Calculated properties

SiO2 on pseudomorphic Si0.5Ge0.5(001) with the in-plane lattice constant of Si, Si dangling bond (backed by two Si and one Ge, a model of the Pb1 centre) near the interface, 1.0 Å into the Si0.5Ge0.5 from interface 1, total charge 0, reaction: Si• + H2 → Si-H + H; HISS (remark: one path at one site in one model; the same calculation in HSE06 missed its lab check); energy of the initial state with respect to the neutral dangling bond plus free H2: 0.12 eV; relative energy of the transition state (zero: separated neutral dangling bond and H2 gas molecule): 1.32 eV; energy of the final state with respect to the neutral dangling bond plus free H2: 1.15 eV; reaction energy from isolated reactants to isolated products: 1.14 eV
a Ge dangling bond (backed by two Ge and one O) near the interface of Al2O3 on Ge(001), 0.3 Å into the Ge from interface 2, the lower (001) face of Ge against Al2O3, total charge 0, reaction: Ge• + H2 → Ge-H + H; r2SCAN+rVV10 (remark: one path at one site in one model; the released atom ends up bonded, not free; an end point may not be fully relaxed; the path dips below its start; not checked against measurements); energy of the initial state with respect to the neutral dangling bond plus free H2: 0.20 eV
a C dangling bond (backed by three Si) near the interface of SiO2 on the polar faces of 4H-SiC (model 3), 0.8 Å into the 4H-SiC from interface 2, the C face, (000-1), of 4H-SiC against SiO2, total charge 0, reaction: C• + H2 → C-H + H; HISS (remark: one path at one site in one model; the same calculation in HSE06 missed its lab check); energy of the initial state with respect to the neutral dangling bond plus free H2: 0.80 eV; relative energy of the transition state (zero: separated neutral dangling bond and H2 gas molecule): 0.94 eV; energy of the final state with respect to the neutral dangling bond plus free H2: 0.59 eV; reaction energy from isolated reactants to isolated products: 0.13 eV
Ge dangling bond back-bonded to three Ge atoms near the GeO2/Ge(001) interface (model 2), 2.3 Å into the Ge from interface 1, total charge 0, reaction: Ge• + H2 → Ge-H + H; r2SCAN+rVV10 (remark: one path at one site in one model; the released atom ends up bonded, not free; not checked against measurements); energy of the initial state with respect to the neutral dangling bond plus free H2: -0.03 eV; relative energy of the transition state (zero: separated neutral dangling bond and H2 gas molecule): 1.09 eV; reaction energy from isolated reactants to isolated products: 1.49 eV